{"compound": "K2CeMnO4", "space_group": "P2/m", "method": "r2SCAN+U", "K 3p PDOS per atom integrated over occupied states": 5.9, "normalized first moment of the occupied K 3p projected density of states about the VBM [eV]": -13.49, "Ce 5d PDOS per atom integrated over occupied states": 1.5, "normalized first moment of the occupied Ce 5d projected density of states about the VBM [eV]": -3.39, "Ce 4f PDOS per atom integrated over occupied states": 0.9, "normalized first moment of the occupied Ce 4f projected density of states about the VBM [eV]": -1.86}
{"compound": "rhombohedral lithium palladium sulfide LiPd2S3", "space_group": "R-3m", "method": "r2SCAN+rVV10", "Pd 4d PDOS per atom integrated over occupied states": 8.8, "normalized first moment of the occupied Pd 4d projected density of states about the VBM [eV]": -3.01, "S 3p PDOS per atom integrated over occupied states": 4.6, "normalized first moment of the occupied S 3p projected density of states about the VBM [eV]": -3.11}